Calculated properties

Q: What does optB88-vdW//r²SCAN+rVV10 give for the reaction [C2H5O]* + Hf(NMe2)4 → NMe2* + [C2H5O]Hf(NMe2)3 (Hf(NMe2)4 = tetrakis(dimethylamido)hafnium) at a full inhibitor layer of ethanol (bound by EtOH → C2H5O* + ½ H2; 5.9 per nm²), less one molecule per cell, on clean molybdenum (110) surface (cell footprint 1.54 nm²) (remark: not checked against measurements; the reference layer relaxed to a lower form; the separated products may be too high)?
A: The net reaction energy with reactants and products at infinite separation is 0.42 eV.